With r2SCAN meta-GGA, we obtain for Y3AlO6 in Cmc21 a LTC in the direction of easiest heat flow at 300 K from the phonon Boltzmann equation at the r2SCAN level of 6.57 W/mK. With r2SCAN+rVV10, we obtain for tetragonal CuGa3As2Te2 in P-4m2, No. 115 a LTC in the direction of easiest heat flow at 300 K from the phonon Boltzmann equation at the r2SCAN level of 15.56 W/mK. Calculations on orthorhombic Ba3TaP3O in Pnma, No. 62 with r2SCAN+rVV10 yield a LTC in the direction of easiest heat flow at 300 K from the phonon Boltzmann equation at the r2SCAN level of 2.73 W/mK. Calculations on monoclinic Cu2In2SiS6 in C2, No. 5 (temperature: 300) with r2SCAN meta-GGA yield a LTC in the direction of easiest heat flow at 300 K from the phonon Boltzmann equation at the r2SCAN level of 6.58 W/mK, a lattice contribution to the thermal conductivity at 300 K (directional average, single isotope per element, r2SCAN + BTE) of 6.10 W/mK, a four-phonon contribution to the total scattering rate of heat-carrying phonons at 300 K (BTE, r2SCAN) of 12.8 %, a Λ50 at 300 K (phonon BTE, r2SCAN) of 178.2 nm, a κL along a at 300 K (BTE, r2SCAN) of 5.88 W/mK and a r2SCAN lattice thermal conductivity κL in the b direction at 300 K from the phonon Boltzmann equation of 5.84 W/mK. Calculations on monoclinic Y2MnFeO6 in P2_1/c, No. 14 (temperature: 300) with r2SCAN meta-GGA (remark: without scattering by spins) yield a LTC in the direction of easiest heat flow at 300 K from the phonon Boltzmann equation at the r2SCAN level of 5.64 W/mK, a lattice contribution to the thermal conductivity at 300 K (directional average, single isotope per element, r2SCAN + BTE) of 5.39 W/mK, a κL along a at 300 K (BTE, r2SCAN) of 5.63 W/mK, a r2SCAN lattice thermal conductivity κL in the b direction at 300 K from the phonon Boltzmann equation of 5.59 W/mK and a κL,c(300 K) from DFT (r2SCAN) + phonon BTE of 4.93 W/mK. Calculations on Mg6Se5S in C2/m with r2SCAN meta-GGA yield a LTC in the direction of easiest heat flow at 300 K from the phonon Boltzmann equation at the r2SCAN level of 5.71 W/mK. Calculations on monoclinic SrZn3O4 in Cm, No. 8 with r2SCAN meta-GGA yield a LTC in the direction of easiest heat flow at 300 K from the phonon Boltzmann equation at the r2SCAN level of 5.17 W/mK. Calculations on tetragonal CuGa2AsS2 in I-4m2, No. 119 with r2SCAN meta-GGA yield a LTC in the direction of easiest heat flow at 300 K from the phonon Boltzmann equation at the r2SCAN level of 11.47 W/mK. With r2SCAN meta-GGA, we obtain for monoclinic ordered AgAlTe1.5S0.5 in C2, No. 5 a LTC in the direction of easiest heat flow at 300 K from the phonon Boltzmann equation at the r2SCAN level of 1.24 W/mK. Calculations on Mg4ZnTe5 in R3m with r2SCAN+rVV10 yield a LTC in the direction of easiest heat flow at 300 K from the phonon Boltzmann equation at the r2SCAN level of 9.13 W/mK. With r2SCAN meta-GGA, we obtain for antifluorite dilithium oxide (temperature: 300) a LTC in the direction of easiest heat flow at 300 K from the phonon Boltzmann equation at the r2SCAN level of 22.34 W/mK, a lattice contribution to the thermal conductivity at 300 K (directional average, single isotope per element, r2SCAN + BTE) of 23.21 W/mK, a four-phonon contribution to the total scattering rate of heat-carrying phonons at 300 K (BTE, r2SCAN) of 10.0 %, a Λ50 at 300 K (phonon BTE, r2SCAN) of 11.4 nm, a κL along a at 300 K (BTE, r2SCAN) of 22.34 W/mK and a r2SCAN lattice thermal conductivity κL in the b direction at 300 K from the phonon Boltzmann equation of 22.34 W/mK. Calculations on rhombohedral aluminium monoselenide (AlSe) in R3m, No. 160 with r2SCAN+rVV10 yield a LTC in the direction of easiest heat flow at 300 K from the phonon Boltzmann equation at the r2SCAN level of 35.03 W/mK. With r2SCAN+rVV10, we obtain for tetragonal Cu2BeSiTe4 in I-42m, No. 121 a LTC in the direction of easiest heat flow at 300 K from the phonon Boltzmann equation at the r2SCAN level of 15.86 W/mK. Calculations on Cu2InAlO4 in P-3m1 with r2SCAN meta-GGA yield a LTC in the direction of easiest heat flow at 300 K from the phonon Boltzmann equation at the r2SCAN level of 22.98 W/mK. With r2SCAN meta-GGA, we obtain for stannite AZTS a LTC in the direction of easiest heat flow at 300 K from the phonon Boltzmann equation at the r2SCAN level of 1.58 W/mK. With r2SCAN+rVV10, we obtain for MgCdSe2 in P-4m2 (temperature: 300, grain: 20) a LTC in the direction of easiest heat flow at 300 K from the phonon Boltzmann equation at the r2SCAN level of 7.25 W/mK, a lattice contribution to the thermal conductivity at 300 K (directional average, single isotope per element, r2SCAN + BTE) of 7.05 W/mK, a four-phonon contribution to the total scattering rate of heat-carrying phonons at 300 K (BTE, r2SCAN) of 20.8 %, a Λ50 at 300 K (phonon BTE, r2SCAN) of 72.3 nm, a κL along a at 300 K (BTE, r2SCAN) of 7.25 W/mK and a r2SCAN lattice thermal conductivity κL in the b direction at 300 K from the phonon Boltzmann equation of 7.25 W/mK. Calculations on HgCd2Se3 in Cc with r2SCAN+rVV10 yield a LTC in the direction of easiest heat flow at 300 K from the phonon Boltzmann equation at the r2SCAN level of 0.76 W/mK. With r2SCAN meta-GGA, we obtain for CaPtTeO6 in P312 a LTC in the direction of easiest heat flow at 300 K from the phonon Boltzmann equation at the r2SCAN level of 19.40 W/mK. Calculations on monoclinic La2AgP2O in C2/m, No. 12 with r2SCAN meta-GGA yield a LTC in the direction of easiest heat flow at 300 K from the phonon Boltzmann equation at the r2SCAN level of 4.54 W/mK. With r2SCAN meta-GGA, we obtain for tetragonal ZnBeSe2 in I-42d, No. 122 a LTC in the direction of easiest heat flow at 300 K from the phonon Boltzmann equation at the r2SCAN level of 18.15 W/mK. Calculations on rhombohedral Ca3SnTe4 in R-3m, No. 166 (temperature: 300) with r2SCAN meta-GGA yield a LTC in the direction of easiest heat flow at 300 K from the phonon Boltzmann equation at the r2SCAN level of 2.14 W/mK, a lattice contribution to the thermal conductivity at 300 K (directional average, single isotope per element, r2SCAN + BTE) of 2.11 W/mK, a four-phonon contribution to the total scattering rate of heat-carrying phonons at 300 K (BTE, r2SCAN) of 21.8 %, a Λ50 at 300 K (phonon BTE, r2SCAN) of 14.6 nm, a κL along a at 300 K (BTE, r2SCAN) of 2.14 W/mK and a r2SCAN lattice thermal conductivity κL in the b direction at 300 K from the phonon Boltzmann equation of 2.14 W/mK. With r2SCAN meta-GGA, we obtain for Au2InGaO4 in P-3m1 a LTC in the direction of easiest heat flow at 300 K from the phonon Boltzmann equation at the r2SCAN level of 21.45 W/mK and a r2SCAN gain in phonon thermal conductivity at 300 K with all elements monoisotopic of 0.17 %. With r2SCAN+rVV10, we obtain for monoclinic Tm2C2Te in C2/m, No. 12 (temperature: 300) (remark: without scattering by electrons; metallic, and in good metals electrons carry most of the heat; the lattice part leaves out scattering by electrons, so may be too high) a LTC in the direction of easiest heat flow at 300 K from the phonon Boltzmann equation at the r2SCAN level of 8.28 W/mK, a lattice contribution to the thermal conductivity at 300 K (directional average, single isotope per element, r2SCAN + BTE) of 7.75 W/mK, a κL along a at 300 K (BTE, r2SCAN) of 7.00 W/mK, a r2SCAN lattice thermal conductivity κL in the b direction at 300 K from the phonon Boltzmann equation of 8.28 W/mK and a κL,c(300 K) from DFT (r2SCAN) + phonon BTE of 7.44 W/mK. Calculations on LaCuTeS in P21/c with r2SCAN+rVV10 yield a LTC in the direction of easiest heat flow at 300 K from the phonon Boltzmann equation at the r2SCAN level of 2.59 W/mK.